Simulation summary

r²SCAN predicts that W$_{4}$CuAgGa$_{2}$ (Pm) has a mean distance d$_{avg}$ of the 14 nearest atoms from the W site of 2.902 Å.